## Sc2Pt4SiGe (space group Amm2)
rSCAN results
remark: doubtful: it includes the strain energy of another functional's geometry
formation enthalpy: -1.12 eV per atom

## CuAgP2Se2 (space group Pmc21)
WC results
remark: doubtful: it includes the strain energy of another functional's geometry
formation enthalpy: -0.06 eV per atom

## LaPtGe3 (space group P2/m)
MACE-MPA-0 (machine-learned potential) results
formation enthalpy: -0.72 eV per atom

## ScTi3 (space group Pmmn)
r2SCAN results
formation enthalpy: 0.05 eV per atom

## CoCu4NiAl6 (space group P2/m)
PBEsol results
formation enthalpy: -0.37 eV per atom

## CGeSi3 (space group Imm2)
SOGGA results
formation enthalpy: 0.15 eV per atom

## SrCaSiGeN2 (space group Pm)
HSE06 results
remark: doubtful: it includes the strain energy of another functional's geometry
formation enthalpy: -0.62 eV per atom

## Au6Mg5Cu3 (space group Amm2)
PBEsol results
formation enthalpy: -0.29 eV per atom

## PdNi5 (space group P-3m1)
SevenNet-l3i5 (machine-learned potential) results
formation enthalpy: 0.05 eV per atom

## TiPd3Zn2 (space group P4/mmm)
AM05 results
remark: doubtful: it includes the strain energy of another functional's geometry
formation enthalpy: -0.57 eV per atom

## Ta2NiGe (space group P21/m)
OFR2 results
remark: doubtful: it includes the strain energy of another functional's geometry
formation enthalpy: -0.32 eV per atom

## Sr2Mg2Zn3CuSi4 (space group Cm)
AM05 results
remark: doubtful: it includes the strain energy of another functional's geometry
formation enthalpy: -0.25 eV per atom

## Sr4Pd3Au5Sn2Ge6 (space group Fmm2)
PBEsol results
formation enthalpy: -0.61 eV per atom

## orthorhombic inverse perovskite Ca3SiO (space group Pnma)
MACE-MPA-0 (machine-learned potential) results
formation enthalpy: -1.54 eV per atom

## K2Zn2ScInCl12 (space group C2)
PBEsol results
formation enthalpy: -1.59 eV per atom

## Al2Si2SO5 (space group Cm)
BEEF-vdW results
formation enthalpy: -2.35 eV per atom

## HfTiSi2O8 (space group Imm2)
PBEsol results
formation enthalpy: -2.88 eV per atom

## Pt3Ni (space group Pmmm)
LDA results
remark: doubtful: it includes the strain energy of another functional's geometry
formation enthalpy: 0.01 eV per atom

## Hf3VN4 (space group Pm-3m)
PBEsol results
remark: not the ground state
formation enthalpy: -1.66 eV per atom

## InGa4P2Sb3 (space group R3m)
LDA results
remark: doubtful: it includes the strain energy of another functional's geometry
formation enthalpy: -0.18 eV per atom

## Al2Se2S (space group P1)
PBEsol results
remark: doubtful: it relaxed to a cell whose proportions differ from the given one's by over 8%
formation enthalpy: -0.88 eV per atom

## Ni4In2Sn5Bi (space group P-42m)
BEEF-vdW results
remark: doubtful: it includes the strain energy of another functional's geometry
formation enthalpy: -0.08 eV per atom

## Ca2Cu3Ga (space group P63/mmc)
r2SCAN results
formation enthalpy: -0.23 eV per atom

## RuFeIrSi (space group F-43m)
PBEsol results
formation enthalpy: -0.35 eV per atom

## Pb2CdSnTe4 (space group R3m)
MACE-MPA-0 (machine-learned potential) results
formation enthalpy: -0.37 eV per atom

## Ba3Hg2P4 (space group C2/m)
PBEsol results
formation enthalpy: -0.77 eV per atom

## Ta3Mo (space group Pmma)
vdW-DF-cx results
remark: doubtful: it includes the strain energy of another functional's geometry
formation enthalpy: -0.10 eV per atom

## Co3Si2Ge2 (space group Cm)
LDA results
remark: doubtful: it includes the strain energy of another functional's geometry
formation enthalpy: -0.36 eV per atom

## Hf2TlC MAX phase
vdW-DF2 results
remark: doubtful: it includes the strain energy of another functional's geometry
formation enthalpy: -0.48 eV per atom

## Zr5NbC6 (space group C2/m)
r2SCAN results
formation enthalpy: -1.02 eV per atom

## Sc6IrAg5 (space group Cmmm)
PET-OMAD-S (machine-learned potential) results
formation enthalpy: -0.44 eV per atom

## SrLaAsS (space group R3m)
PBEsol results
formation enthalpy: -1.80 eV per atom